First-principles data

AgCO2 (silver(I) oxalate) in P2_1/c; r2SCAN; frequency of the strongest IR mode 1576 cm-1; intensity of the strongest IR band 1111 km/mol; summed IR intensity ΣI_IR 1721 km/mol; max. polar LO freq. 1665 cm-1
NiCoFeO4 in Imma; r²SCAN+U and HSE06; frequency of the strongest IR mode 573 cm-1; intensity of the strongest IR band 831 km/mol; summed IR intensity ΣI_IR 4269 km/mol; max. polar LO freq. 742 cm-1
MgAl2S4 (magnesium thioaluminate) in R-3m; r²SCAN+rVV10 and r²SCAN; frequency of the strongest IR mode 363 cm-1; intensity of the strongest IR band 1618 km/mol; summed IR intensity ΣI_IR 3127 km/mol; max. polar LO freq. 596 cm-1
Zr2N2Se in P6_3/mmc; r2SCAN; frequency of the strongest IR mode 477 cm-1; intensity of the strongest IR band 5588 km/mol; summed IR intensity ΣI_IR 8416 km/mol; max. polar LO freq. 658 cm-1
ZnCrRhO4 in Imma; r²SCAN+U and HSE06; frequency of the strongest IR mode 497 cm-1; intensity of the strongest IR band 1065 km/mol; summed IR intensity ΣI_IR 3970 km/mol; max. polar LO freq. 686 cm-1
Cs3Zr2I9 in P6_3/mmc; r²SCAN+rVV10 and r²SCAN; frequency of the strongest IR mode 183 cm-1; intensity of the strongest IR band 531 km/mol; summed IR intensity ΣI_IR 1080 km/mol; max. polar LO freq. 197 cm-1
angelellite (Fe4O3(AsO4)2) in P-1; r²SCAN+U and HSE06; frequency of the strongest IR mode 533 cm-1; intensity of the strongest IR band 1593 km/mol; summed IR intensity ΣI_IR 15274 km/mol; max. polar LO freq. 939 cm-1
orthorhombic thulium manganite; r²SCAN+U and HSE06; frequency of the strongest IR mode 376 cm-1; intensity of the strongest IR band 625 km/mol; summed IR intensity ΣI_IR 4030 km/mol; max. polar LO freq. 714 cm-1
Li2In2GeS6 in Cc; r2SCAN; frequency of the strongest IR mode 272 cm-1; intensity of the strongest IR band 350 km/mol; summed IR intensity ΣI_IR 3769 km/mol; max. polar LO freq. 440 cm-1
LaTeF in P-6m2; r2SCAN; frequency of the strongest IR mode 251 cm-1; intensity of the strongest IR band 588 km/mol; summed IR intensity ΣI_IR 1128 km/mol; max. polar LO freq. 312 cm-1
Co2AlO4 in Imma; r²SCAN+U and HSE06; frequency of the strongest IR mode 529 cm-1; intensity of the strongest IR band 808 km/mol; summed IR intensity ΣI_IR 4244 km/mol; max. polar LO freq. 764 cm-1
KLaP4O12 (potassium lanthanum tetraphosphate) in P2_1; r2SCAN; frequency of the strongest IR mode 895 cm-1; intensity of the strongest IR band 1470 km/mol; summed IR intensity ΣI_IR 13608 km/mol; max. polar LO freq. 1323 cm-1
CoTiTeO6 in P-31c; r²SCAN+U and HSE06; frequency of the strongest IR mode 323 cm-1; intensity of the strongest IR band 2838 km/mol; summed IR intensity ΣI_IR 8619 km/mol; max. polar LO freq. 753 cm-1
CuTaO3 in C2/m; r2SCAN; frequency of the strongest IR mode 796 cm-1; intensity of the strongest IR band 1073 km/mol; summed IR intensity ΣI_IR 5637 km/mol; max. polar LO freq. 955 cm-1
Cs2HgSe2 in Pbam; r²SCAN+rVV10 and r²SCAN; frequency of the strongest IR mode 259 cm-1; intensity of the strongest IR band 126 km/mol; summed IR intensity ΣI_IR 319 km/mol; max. polar LO freq. 272 cm-1
CsEuAsS3 in P2_1/c; r²SCAN+rVV10 and HSE06; frequency of the strongest IR mode 348 cm-1; intensity of the strongest IR band 205 km/mol; summed IR intensity ΣI_IR 1160 km/mol; max. polar LO freq. 383 cm-1
Ba5Ga4Se10 in Fmm2; r²SCAN+rVV10 and r²SCAN; frequency of the strongest IR mode 233 cm-1; intensity of the strongest IR band 460 km/mol; summed IR intensity ΣI_IR 3919 km/mol; max. polar LO freq. 317 cm-1
SrPO3F (strontium monofluorophosphate) in P2_1/c; r2SCAN; frequency of the strongest IR mode 1122 cm-1; intensity of the strongest IR band 713 km/mol; summed IR intensity ΣI_IR 2942 km/mol; max. polar LO freq. 1257 cm-1
GaAl2P3 in Cc; r2SCAN; frequency of the strongest IR mode 437 cm-1; intensity of the strongest IR band 713 km/mol; summed IR intensity ΣI_IR 2683 km/mol; max. polar LO freq. 484 cm-1
Hf2TeS6 in C2/m; r²SCAN+rVV10 and r²SCAN; frequency of the strongest IR mode 134 cm-1; intensity of the strongest IR band 2722 km/mol; summed IR intensity ΣI_IR 7070 km/mol; max. polar LO freq. 329 cm-1
Ba3WO5Cl2 in Cmcm; r2SCAN; frequency of the strongest IR mode 564 cm-1; intensity of the strongest IR band 1219 km/mol; summed IR intensity ΣI_IR 6371 km/mol; max. polar LO freq. 943 cm-1
ScWO4 in Cmmm; r²SCAN+U and HSE06; frequency of the strongest IR mode 316 cm-1; intensity of the strongest IR band 2647 km/mol; summed IR intensity ΣI_IR 9150 km/mol; max. polar LO freq. 868 cm-1
Gd3CuSiS7 in P63; r²SCAN and HSE06; frequency of the strongest IR mode 255 cm-1; intensity of the strongest IR band 1331 km/mol; summed IR intensity ΣI_IR 5130 km/mol; max. polar LO freq. 572 cm-1
Cs2KMnF6 in I4/mmm; r²SCAN+U and HSE06; frequency of the strongest IR mode 544 cm-1; intensity of the strongest IR band 926 km/mol; summed IR intensity ΣI_IR 1994 km/mol; max. polar LO freq. 597 cm-1
SmB3O6 (samarium metaborate) in C2/c; r2SCAN; frequency of the strongest IR mode 1424 cm-1; intensity of the strongest IR band 2400 km/mol; summed IR intensity ΣI_IR 9965 km/mol; max. polar LO freq. 1577 cm-1
CaAl2Sb2O7 in R32; r2SCAN; frequency of the strongest IR mode 713 cm-1; intensity of the strongest IR band 2729 km/mol; summed IR intensity ΣI_IR 7656 km/mol; max. polar LO freq. 992 cm-1
PS3F in Pc; r²SCAN+rVV10 and r²SCAN; frequency of the strongest IR mode 463 cm-1; intensity of the strongest IR band 301 km/mol; summed IR intensity ΣI_IR 1192 km/mol; max. polar LO freq. 879 cm-1
wurtzite-derived Mg2SbN3; r2SCAN; frequency of the strongest IR mode 463 cm-1; intensity of the strongest IR band 1204 km/mol; summed IR intensity ΣI_IR 5060 km/mol; max. polar LO freq. 805 cm-1
BaSnS3 in Pnma; r²SCAN+rVV10 and r²SCAN; frequency of the strongest IR mode 167 cm-1; intensity of the strongest IR band 669 km/mol; summed IR intensity ΣI_IR 2173 km/mol; max. polar LO freq. 340 cm-1
Rb2P3 in Fmmm; r²SCAN+rVV10 and r²SCAN; frequency of the strongest IR mode 138 cm-1; intensity of the strongest IR band 105 km/mol; summed IR intensity ΣI_IR 404 km/mol; max. polar LO freq. 510 cm-1
Tl2SnAs2S6 in P-3; r²SCAN+rVV10 and r²SCAN; frequency of the strongest IR mode 335 cm-1; intensity of the strongest IR band 1146 km/mol; summed IR intensity ΣI_IR 3721 km/mol; max. polar LO freq. 406 cm-1
half-Heusler ScRhTe; r2SCAN; frequency of the strongest IR mode 224 cm-1; intensity of the strongest IR band 576 km/mol; summed IR intensity ΣI_IR 790 km/mol; max. polar LO freq. 249 cm-1